{"compound": "BaSi2", "space_group": "P6/mmm, #191", "system": "(11-20) surface, 4.1 Å film", "method": "LDA", "mean NN distance [Å]": 2.664, "geometric slab thickness excluding atomic radii [Å]": 2.443, "minimum nearest-neighbour distance [Å]": 2.270}
{"compound": "RuAsP", "space_group": "Pmn2_1, #31", "system": "(100) surface, 7.3 Å film", "method": "GGA-PBEsol", "mean NN distance [Å]": 2.309, "geometric slab thickness excluding atomic radii [Å]": 5.792, "minimum nearest-neighbour distance [Å]": 2.249}